r2SCAN+U+rVV10 shifted to the HSE06 gap predicts that CrRhCl6 [C2] has a RI (long-wavelength limit) of 2.12, an optical dielectric constant of 4.51, a refractive index at 589 nm of 2.22, a birefringence Δn at long wavelengths of 0.117, a refractive-index anisotropy at 589 nm of 0.144 and an Abbe value of 15. r2SCAN+U shifted to the HSE06 gap gives Ac2CoFeO6 [P4/mmm] a RI (long-wavelength limit) of 2.35, an optical dielectric constant of 5.52, a refractive index at 589 nm of 2.48, a birefringence Δn at long wavelengths of 0.034, a refractive-index anisotropy at 589 nm of 0.052 and an Abbe value of 12. r2SCAN+rVV10 shifted to the HSE06 gap predicts that C12H11N3O5 [P21] has a RI (long-wavelength limit) of 1.83, an optical dielectric constant of 3.33, a refractive index at 589 nm of 1.90, a birefringence Δn at long wavelengths of 0.187, a refractive-index anisotropy at 589 nm of 0.202 and an Abbe value of 12. r2SCAN shifted to the HSE06 gap gives CaU2Si2O10(OH)2·5H2O [P21] a RI (long-wavelength limit) of 1.68, an optical dielectric constant of 2.83, a refractive index at 589 nm of 1.71, a birefringence Δn at long wavelengths of 0.075, a refractive-index anisotropy at 589 nm of 0.066 and an Abbe value of 32. r2SCAN shifted to the HSE06 gap gives NaYIn4S8 [R3m] a RI (long-wavelength limit) of 2.46, an optical dielectric constant of 6.03, a refractive index at 589 nm of 2.68, a birefringence Δn at long wavelengths of 0.024, a refractive-index anisotropy at 589 nm of 0.024 and a photon energy hν at the 1 per micron onset of direct absorption of 1.84 eV. r2SCAN+rVV10 shifted to the HSE06 gap gives Tl2CaGeCl6 [R-3] a RI (long-wavelength limit) of 1.99, an optical dielectric constant of 3.94, a refractive index at 589 nm of 2.05, a birefringence Δn at long wavelengths of 0.036, a refractive-index anisotropy at 589 nm of 0.037 and an Abbe value of 22. r2SCAN+rVV10 shifted to the HSE06 gap predicts that C16H17NO4S2 [P-1] has a RI (long-wavelength limit) of 1.86, an optical dielectric constant of 3.47, a refractive index at 589 nm of 1.94, a birefringence Δn at long wavelengths of 0.369, a refractive-index anisotropy at 589 nm of 0.466 and an Abbe value of 12. r2SCAN shifted to the HSE06 gap gives K5SiO4(OH) [C2/m] a RI (long-wavelength limit) of 1.57, an optical dielectric constant of 2.45, a refractive index at 589 nm of 1.58, a birefringence Δn at long wavelengths of 0.009, a refractive-index anisotropy at 589 nm of 0.010 and an Abbe value of 51. r2SCAN shifted to the HSE06 gap gives Na3FeS3 [P21/c] a RI (long-wavelength limit) of 2.08, an optical dielectric constant of 4.34, a refractive index at 589 nm of 2.24, a birefringence Δn at long wavelengths of 0.061, a refractive-index anisotropy at 589 nm of 0.081 and an Abbe value of 6.9. r2SCAN+U shifted to the HSE06 gap predicts that NiCrF6 [R-3] has a RI (long-wavelength limit) of 1.73, an optical dielectric constant of 3.00, a refractive index at 589 nm of 1.82, a birefringence Δn at long wavelengths of 0.012, a refractive-index anisotropy at 589 nm of 0.013 and a photon energy hν at the 1 per micron onset of direct absorption of 2.62 eV. r2SCAN+U shifted to the HSE06 gap gives Sc2CrVO6 [R3] a RI (long-wavelength limit) of 2.13, an optical dielectric constant of 4.52, a refractive index at 589 nm of 2.18, a birefringence Δn at long wavelengths of 0.037, a refractive-index anisotropy at 589 nm of 0.038 and an Abbe value of 26. r2SCAN+rVV10 shifted to the HSE06 gap gives CsNa2YCl6 [R3] a RI (long-wavelength limit) of 1.65, an optical dielectric constant of 2.71, a refractive index at 589 nm of 1.67, a birefringence Δn at long wavelengths of 0.001, a refractive-index anisotropy at 589 nm of 0.001 and an Abbe value of 44. r2SCAN+rVV10 shifted to the HSE06 gap gives MgZnSe2 [Pmn21] a RI (long-wavelength limit) of 2.27, an optical dielectric constant of 5.15, a refractive index at 589 nm of 2.38, a birefringence Δn at long wavelengths of 0.014, a refractive-index anisotropy at 589 nm of 0.022 and an Abbe value of 14. r2SCAN shifted to the HSE06 gap gives Li2PbCdF8 [Cmmm] a RI (long-wavelength limit) of 1.54, an optical dielectric constant of 2.38, a refractive index at 589 nm of 1.56, a birefringence Δn at long wavelengths of 0.068, a refractive-index anisotropy at 589 nm of 0.073 and an Abbe value of 40. r2SCAN+rVV10 shifted to the HSE06 gap gives RbCrSnS4 [Pm] a RI (long-wavelength limit) of 2.40, an optical dielectric constant of 5.77, a refractive index at 589 nm of 2.61, a birefringence Δn at long wavelengths of 0.270, a refractive-index anisotropy at 589 nm of 0.408 and a photon energy hν at the 1 per micron onset of direct absorption of 2.59 eV. r2SCAN+rVV10 shifted to the HSE06 gap predicts that Sr3As2F [C2/c] has a RI (long-wavelength limit) of 2.53, an optical dielectric constant of 6.41, a refractive index at 589 nm of 2.89, a birefringence Δn at long wavelengths of 0.209, a refractive-index anisotropy at 589 nm of 0.640 and a photon energy hν at the 1 per micron onset of direct absorption of 1.67 eV.